Calculated properties

- Al2B2N2AsP (P-6m2, No. 187), 3/3 superlattice: PBE+D3(BJ) ΔHf -0.29 eV/atom
- strontium hydride (Fm-3m, No. 225): DFT (PBE) ΔHf -0.54 eV/atom [observed: SrH2 (Pnma): formation enthalpy = -176 kJ/mol (298 K, calorimetry)]
- ordered Mg0.5Zn0.5Se (Pmc2_1, No. 26), 3/3 superlattice: DFT (PBEsol) directional harmonic mean hole mass ⟨1/mh*⟩⁻¹ 0.381 mₑ
- Ir2Cu3Ni3 (P2/m, No. 10), 3/3 superlattice: r²SCAN+rVV10 net spin moment 0.38 μ_B/atom